fluorinated (0001)-oriented alpha-phase Al<sub>2</sub>O<sub>3</sub>, fluorine areal density 15.3×10¹⁴ cm⁻², reaction Al* + 3 F* + 3 H(Me2amd)(g) → Al vacancy + Al(Me2amd)3(g) + 3 HF(g) (Me2amd = N,N'-dimethylacetamidinate) at a top Al atom (originally bonded to 3 O and 3 F), surface area of 1.37 nm² per cell; r2SCAN+rVV10 (remark: this method missed its lab check on which materials etch); energy of the overall reaction per atom removed 5.79 eV
ZrF<sub>4</sub> in its bulk form (C2/c), etch reaction ZrF4(s) + 4 CH4(g) → Zr(CH3)4(g) + 4 HF(g); HSE06-D3(BJ)//r2SCAN+rVV10 (remark: only r2SCAN+rVV10 has a lab check's verdict); energy of the overall reaction per atom removed 11.81 eV
fluorinated (10-10) facet of wurtzite-phase ZnO carrying 11.9 F per square nanometre, reaction Zn* + 2 F* + 2 C2H6(g) → Zn vacancy + Zn(C2H5)2(g) + 2 HF(g) at a top Zn atom (originally bonded to 4 F and 1 O), surface area of 1.34 nm² per cell; RPBE//r2SCAN+rVV10 (remark: r2SCAN+rVV10 missed its lab check on which materials etch; the surface is metastable, as it has a lower form); energy of the overall reaction per atom removed 3.36 eV
ZrF<sub>4</sub> in its bulk form (C2/c), etch reaction ZrF4(s) + 2 iPrOH(g) → ZrF2(OiPr)2(g) + 2 HF(g); ωB97M-V//r2SCAN+rVV10 (remark: only r2SCAN+rVV10 has a lab check's verdict); energy of the overall reaction per atom removed 3.34 eV
CdF<sub>2</sub> surface with (111) orientation, reaction Cd* + 2 F* + SiCl4(g) → Cd vacancy + CdFCl(g) + SiFCl3(g) at a top Cd atom (originally bonded to 7 F), surface area of 1.50 nm² per cell; r2SCAN+rVV10 (remark: this method missed its lab check on which materials etch); energy of the overall reaction per atom removed 3.40 eV
ZnF<sub>2</sub> surface with (110) orientation, reaction Zn* + 2 F* + Hhfac(g) → Zn vacancy + ZnF(hfac)(g) + HF(g) at a top Zn atom (originally bonded to 5 F), surface area of 1.65 nm² per cell; RPBE//r2SCAN+rVV10 (remark: r2SCAN+rVV10 missed its lab check on which materials etch); energy of the overall reaction per atom removed 1.59 eV
ScF<sub>3</sub>(100) slab at its fivefold-coordinated site, reaction Sc* + 3 F* + 2 Si(CH3)3(OCH3)(g) → Sc vacancy + ScF(OCH3)2(g) + 2 SiF(CH3)3(g) at a top Sc atom (originally bonded to 5 F), surface area of 1.62 nm² per cell; RPBE//r2SCAN+rVV10 (remark: r2SCAN+rVV10 missed its lab check on which materials etch; the vacancy's form may be peculiar to r2SCAN+rVV10); energy of the overall reaction per atom removed 4.50 eV
fluorinated (111) facet of bixbyite In<sub>2</sub>O<sub>3</sub> carrying 3.4 F per square nanometre, reaction In* + 3 F* + 3 H(Me2amd)(g) → In vacancy + In(Me2amd)3(g) + 3 HF(g) (Me2amd = N,N'-dimethylacetamidinate) at a top In atom (originally bonded to 3 O and 3 F), surface area of 1.78 nm² per cell; HSE06-D3(BJ)//r2SCAN+rVV10 (remark: r2SCAN+rVV10 missed its lab check on which materials etch); energy of the overall reaction per atom removed 5.45 eV
AlF<sub>3</sub> in the amorphous phase, reaction Al* + 3 F* + H2(g) → Al vacancy + AlHF2(g) + HF(g) at a top Al atom (originally bonded to 5 F), surface area of 1.39 nm² per cell; RPBE//r2SCAN+rVV10 (remark: r2SCAN+rVV10 missed its lab check on which materials etch; one site of one small amorphous model); energy of the overall reaction per atom removed 3.86 eV
CoCl<sub>2</sub> surface with (10-14) orientation, reaction Co* + 2 Cl* + HNMe2(g) → Co vacancy + CoCl(NMe2)(g) + HCl(g) at a top Co atom (originally bonded to 5 Cl), surface area of 1.49 nm² per cell; RPBE//r2SCAN+rVV10 (remark: r2SCAN+rVV10 missed its lab check on which materials etch); energy of the overall reaction per atom removed 1.68 eV
InF<sub>3</sub> surface with (01-12) orientation, reaction In* + 3 F* + 3 H(Me2amd)(g) → In vacancy + In(Me2amd)3(g) + 3 HF(g) (Me2amd = N,N'-dimethylacetamidinate) at a top In atom (originally bonded to 6 F), surface area of 1.17 nm² per cell; rev-vdW-DF2//r2SCAN+rVV10 (remark: r2SCAN+rVV10 missed its lab check on which materials etch); energy of the overall reaction per atom removed 3.82 eV
adatom-bearing Cu(111), reaction Cu* + HCl(g) + PEt3(g) → CuCl(PEt3)(g) + 0.5 H2(g) at the added Cu atom (originally bonded to 3 Cu), surface area of 1.37 nm² per cell; RPBE//r2SCAN+rVV10 (remark: not checked against measurements); energy of the overall reaction per atom removed -1.31 eV
HfF<sub>4</sub> surface with (100) orientation, reaction Hf* + 4 F* + SiCl4(g) → Hf vacancy + HfF3Cl(g) + SiFCl3(g) at a top Hf atom (originally bonded to 6 F), surface area of 1.52 nm² per cell; RPBE//r2SCAN+rVV10 (remark: r2SCAN+rVV10 missed its lab check on which materials etch); energy of the overall reaction per atom removed 0.55 eV
β-PbF<sub>2</sub> (111) surface, reaction Pb* + 2 F* + Hhfac(g) → Pb vacancy + PbF(hfac)(g) + HF(g) at a top Pb atom (originally bonded to 7 F), surface area of 1.35 nm² per cell; ωB97M-V//r2SCAN+rVV10 (remark: r2SCAN+rVV10 missed its lab check on which materials etch; the vacancy's form may be peculiar to r2SCAN+rVV10); energy of the overall reaction per atom removed 2.37 eV
MgCl<sub>2</sub> in its bulk form (R-3m), etch reaction MgCl2(s) + NH3(g) → MgCl2(NH3)(g); r2SCAN+rVV10; energy of the overall reaction per atom removed 1.39 eV
amorphous HfO2 with 6.7 F per nm², reaction Hf* + 4 F* + 3 HBr(g) → Hf vacancy + HfFBr3(g) + 3 HF(g) at a top Hf atom (originally bonded to 5 F and 1 O), 1.19 nm² cell; RPBE//r2SCAN+rVV10 (remark: r2SCAN+rVV10 missed its lab check on which materials etch; one patch of a glass that a learned potential made; the surface is metastable, as it has a lower form); energy of the overall reaction per atom removed 2.20 eV
bulk TiO2 (I41/amd), etch reaction TiO2(s) + 4 HCOOH(g) → Ti(HCOO)4(g) + 2 H2O(g); r2SCAN+rVV10; energy of the overall reaction per atom removed 0.75 eV
NiCl<sub>2</sub> in its bulk form (R-3m), etch reaction NiCl2(s) + 2 CH3OH(g) → Ni(OCH3)2(g) + 2 HCl(g); rev-vdW-DF2//r2SCAN+rVV10 (remark: only r2SCAN+rVV10 has a lab check's verdict); energy of the overall reaction per atom removed 3.12 eV
SrF<sub>2</sub> surface with (111) orientation, reaction Sr* + 2 F* + Sn(acac)2(g) → Sr vacancy + SrF(acac)(g) + SnF(acac)(g) at a top Sr atom (originally bonded to 7 F), surface area of 1.29 nm² per cell; rev-vdW-DF2//r2SCAN+rVV10 (remark: r2SCAN+rVV10 missed its lab check on which materials etch); energy of the overall reaction per atom removed 5.54 eV
adatom-bearing Mo(110), reaction Mo* + HCOOH(g) → Mo(HCOO)(g) + 0.5 H2(g) at the added Mo atom (originally bonded to 4 Mo), surface area of 1.75 nm² per cell; r2SCAN+rVV10 (remark: not checked against measurements); energy of the overall reaction per atom removed 4.01 eV
fluorinated monoclinic ZrO2(-111), with 18.0 F per nm², reaction Zr* + 4 F* + PMe3(g) → Zr vacancy + ZrF4(PMe3)(g) at a top Zr atom (originally bonded to already come out onto the surface, 6.4 Å from its site, and has 6 F), in a rebuilt form of the surface, 1.33 nm² cell; rev-vdW-DF2//r2SCAN+rVV10 (remark: not checked against measurements; the surface has many rebuilt forms, and lower ones may exist; the surface is metastable, as it has a lower form); energy of the overall reaction per atom removed 1.22 eV
HfOF<sub>2</sub> in the amorphous phase, reaction Hf* + 4 F* + 2 SiCl4(g) → Hf vacancy + HfF2Cl2(g) + 2 SiFCl3(g) at a top Hf atom (originally bonded to 6 F), surface area of 1.39 nm² per cell; r2SCAN+rVV10 (remark: this method missed its lab check on which materials etch; one site of one small amorphous model); energy of the overall reaction per atom removed 2.23 eV
bulk PdCl2 (Pnnm), etch reaction PdCl2(s) + 2 CO(g) → PdCl2(CO)2(g); rev-vdW-DF2//r2SCAN+rVV10 (remark: only r2SCAN+rVV10 has a lab check's verdict); energy of the overall reaction per atom removed -0.51 eV
fluorinated monoclinic HfO2(-111), with 18.3 F per nm², reaction Hf* + 4 F* + 4 HBr(g) → Hf vacancy + HfBr4(g) + 4 HF(g) at a top Hf atom (originally bonded to already come out onto the surface, 6.3 Å from its site, and has 6 F), in a rebuilt form of the surface, 1.31 nm² cell; RPBE//r2SCAN+rVV10 (remark: r2SCAN+rVV10 missed its lab check on which materials etch; the surface has many rebuilt forms, and lower ones may exist; the surface is metastable, as it has a lower form); energy of the overall reaction per atom removed 1.97 eV